Calculated properties

cubic perovskite potassium magnesium hydride / r²SCAN / ρ 1.73 g/cm3 / decomposition energy (negative if stable) -17 meV/atom / atomization energy per atom 2.27 eV atom⁻¹
Ca3 Mo1 O6 (space group P2₁/c, monoclinic) / HSE / calculated direct band gap 4.13 eV / ρ 4.06 g/cm3 / decomposition energy (negative if stable) 21 meV/atom
AuSb2 (space group Pa-3) / r2SCAN, from the optical spectrum / plasma frequency of the Drude term 4.87 eV
Si3Cl4F6 (space group P-1) / r2SCAN+rVV10 / calculated Kane energy E_P of the lowest direct interband transition 3.53 eV
Dy1 O2 Pr1 Te1 (space group P4/nmm, tetragonal) / r²SCAN / ρ 7.52 g/cm3 / decomposition energy (negative if stable) 14 meV/atom
Cd3 Te4 Zn1 (space group Pmn2₁, orthorhombic) / HSE / calculated electronic band gap 1.74 eV
Bi2 O6 Sr1 (space group P3̄1m, trigonal) / r²SCAN / m_e* 0.43 m₀
Cs1 K1 S6 Ta2 (space group P1, triclinic) / r²SCAN / ε_s 13.4
F3 Rb1 Te1 Th1 (space group P3m1, trigonal), wavelength: 1064 / at 1064 nm, r2SCAN carried to HSE06's gap by Miller's rule / effective NLO coefficient at 1064 nm for optimised phase-matching angles 14.39 pm/V / phase-matched second-harmonic figure of merit d_eff²/n³ at a fundamental wavelength of 1064 nm 23.89 pm²/V² / powder SHG coefficient at 1064 nm 11.54 pm/V / d_max at 1064 nm for E(2ω) ∥ E(ω) 17.21 pm/V
Co1 Ga2 Pa1 (space group Cmcm, orthorhombic) / r²SCAN / atomic volume 16.8 Å3/atom
As1 H1 Mg1 Sr1 (space group P3m1, trigonal) / HSE / magnetization M 0.00 μB per atom
CaPt4Ge12 (space group Im-3) / PBEsol, at 300 K with vibrations / vibrationally corrected PBEsol equilibrium volume at 300 K 19.04 Å3/atom
Br3 Cl2 F3 (space group P1, triclinic), gap: HSE06 / the Bethe-Salpeter equation (on r2SCAN's bands) / BSE binding energy of the lowest singlet exciton 1.766 eV / energy offset ΔE of the lowest optically bright exciton from the lowest singlet state 334 meV / energy of the first non-dark singlet exciton relative to the lowest singlet 0.000 meV / total oscillator strength f_tot of the first bright exciton 0.23 per nm³ / f_osc (first bright exciton, optimal polarization) 0.7 per nm³ / singlet–triplet exchange splitting of the lowest exciton 740.9 meV
NiSeO₄ (nickel selenate) (space group Cmcm, orthorhombic) / r2SCAN+rVV10 / m_e* 2.64 m₀
Li3 O4 U1 (space group I4/mmm, tetragonal) / HSE / atomic volume 10.4 Å3/atom
monoclinic aluminum niobate / r2SCAN+D4 / ρ 4.35 g/cm3 / decomposition energy (negative if stable) -16 meV/atom